DFT results

optB88-vdW gives Rb<sub>2</sub>K<sub>2</sub>Sr<sub>3</sub>CaBi<sub>4</sub> (space group Fmm2, no. 42) (remark: doubtful) a hole mass (harmonic mean over directions) of 1.146 m_e. TASK predicts that LiRhSe<sub>2</sub> (space group R3m, no. 160) has a hole mass (harmonic mean over directions) of 1.536 m_e. GAM predicts that NaIn<sub>3</sub>P<sub>2</sub>Te<sub>2</sub> (space group P-4m2, no. 115) (remark: doubtful: the gap is so narrow that the bands may be inverted) has a hole mass (harmonic mean over directions) of 0.891 m_e. r²SCAN predicts that NaLiSeO<sub>4</sub> (space group I-4, no. 82) (remark: doubtful) has a hole mass (harmonic mean over directions) of 7.617 m_e.